We ran GGA-PBEsol on MoW2Si4Ge2 in #5 and found that its density ρ is 9.631 g cm⁻³, its mean NN distance is 2.568 Å, its lattice parameter a is 4.637 Å, its lattice parameter b is 8.064 Å, its length of lattice vector c is 6.651 Å and its lattice angle β of the conventional cell is 90.22 deg.

We ran r²SCAN on the Se(P) defect in Nb4As3P in #8 (on 1 of 6 sublattice sites) and found that its mean density of states in a window of roughly ±0.4 eV centred on E_F is 0.267 states/eV per atom.

When a (010) slab of SnIn5 in #12 (t_film = 3.4 Å) is calculated with GGA-PBEsol, the mean density of states in a window of roughly ±0.2 eV centred on E_F is 0.585 states/eV per atom.

We ran PW91 on a (100) slab of GaIn4Sb5 in #44 (t_film = 6.8 Å) (remark: doubtful: it includes the strain energy of another functional's geometry) and found that its surface energy per unit area is 0.41 J/m2.

We ran PBE+D3(BJ) on the Si(B) defect (site 2 of 3) in Al2B3N5 in #8 (with 16.7% silicon) and found that its theoretical largest energy gap near the Fermi level is 2.397 eV and its theoretical highest occupied to lowest unoccupied eigenvalue gap is 0.000 eV.

When lithium aluminum disulfide in #160 is calculated with PBE+D3(BJ) (remark: doubtful), the reciprocal of the direction-averaged inverse hole effective mass is 0.899 m0.

As measured, bulk WS2 (P63/mmc) has a smallest direct gap of 1.98 eV (300 K, A exciton transition energy, exciton binding not added). When a 2D slab of tungsten(IV) sulfide in #194 (N = 2 layers) is calculated with HSE, the theoretical smallest valence-to-conduction band gap at the same k-point is 2.388 eV.

When the (11-20) surface of HfZr in P-6m2 (9.5 Å film) is calculated with r²SCAN (remark: doubtful: it includes the strain energy of another functional's geometry), the surface energy per unit area is 1.85 J/m2.

We ran GGA-PBE on a (010) slab of orthorhombic platinum monosilicide (t_film = 7.3 Å) and found that its mean NN distance is 2.391 Å, its slab thickness d between the centres of the outermost atoms is 5.409 Å and its closest atom–atom distance is 2.362 Å.

We ran GGA-PBEsol on a (001) slab of SnGe in #51 (hydrogen-terminated film, 18.5 Å thick) and found that its mean density of states in a window of roughly ±0.2 eV centred on E_F is 0.052 states/eV per atom and its γ (relative to bulk and molecular H2) is 0.776 J/m2.

When a (10-10) slab of Zr2CAl MAX phase (t_film = 14.2 Å) is calculated with GGA-PBEsol, the mean NN distance is 2.409 Å, the slab thickness d between the centres of the outermost atoms is 12.77 Å and the closest atom–atom distance is 2.195 Å.

We ran r²SCAN on the (001) surface of Zr2Ag in I4/mmm (17.9 Å film) and found that its mean density of states in a window of roughly ±0.2 eV centred on E_F is 0.988 states/eV per atom.

When the (11-20) surface of Ga3Al2As3Sb2 in R3m (8.3 Å film) is calculated with GGA-PBEsol, the mean NN distance is 2.486 Å, the slab thickness d between the centres of the outermost atoms is 7.297 Å and the closest atom–atom distance is 2.428 Å.

We ran GGA-PBE on Hf substituting for Nb in Ta2NbN3 in P-6 (1 in 6) and found that its lattice parameter a is 5.242 Å, its length of lattice vector c is 2.928 Å, its average bond length at the dopant site (6 nearest neighbors) is 2.212 Å and its volumetric strain based on volume per atom is 0.461 %.

We ran MACE-MPA-0 (machine-learned potential) on the Va(Al)^0 defect (site 5 of 5) in Al5NbTi2 in #25 (biaxial ε_∥ = -3% on (100) ≡ {100}_tet, 32 atoms/cell, μ_i from the pure elements) and found that its defect formation enthalpy ΔH_f is 2.05 eV.

When ZnCo2Fe in #123 is calculated with GGA-PBE, the lattice parameter a is 2.854 Å, the length of lattice vector c is 5.732 Å, the density ρ is 8.504 g cm⁻³, the mean NN distance is 2.453 Å and the closest atom–atom distance is 2.430 Å.

Experiment gives TaN (P-62m) a = 5.191, c = 2.906 Å (ε, hexagonal) and a density of 14.36 g/cm³ (hexagonal, theoretical (X-ray) density). When ε-tantalum(III) nitride in #189 is calculated with GGA-PBEsol, the lattice parameter a is 5.185 Å, the length of lattice vector c is 2.897 Å, the density ρ is 14.40 g cm⁻³, the mean NN distance is 2.078 Å and the closest atom–atom distance is 2.039 Å.

Experiment gives AlPO4 (P3121) a density of 2.57 g/cm³ (printed as specific gravity). We ran GGA-PBEsol on aluminium orthophosphate in #82 and found that its lattice parameter a is 5.056 Å, its length of lattice vector c is 7.418 Å, its density ρ is 2.136 g cm⁻³, its mean NN distance is 1.568 Å and its avg. distance from P to its 4 NNs is 1.533 Å.

We ran GGA-PBEsol on Ti5C2N3 in #12 and found that its mean density of states in a window of roughly ±0.2 eV centred on E_F is 0.334 states/eV per atom.

When a (010) slab of Al2GaIn2As5 in #8 (t_film = 4.1 Å) is calculated with MACE-MPA-0 (machine-learned potential), the surface energy per unit area is 0.48 J/m2.

When titanium in #225 is calculated with r²SCAN, the mean density of states in a window of roughly ±0.2 eV centred on E_F is 1.493 states/eV per atom and the mean Fermi speed is 3.700 10⁵ m/s.

When the (110) surface of B2 MgAu in Pm-3m (9.2 Å film) is calculated with GGA-PBEsol, the E_vac − E_F is 4.11 eV.

When a (110) slab of PbZnSc2 in #123 (t_film = 9.8 Å) is calculated with GGA-PBEsol, the surface energy per unit area is 1.04 J/m2.

We ran PET-MAD-S 1.6 (machine-learned potential) on a (11-20) slab of SnPbSb2 in #160 (t_film = 8.3 Å) and found that its surface energy per unit area is 0.21 J/m2.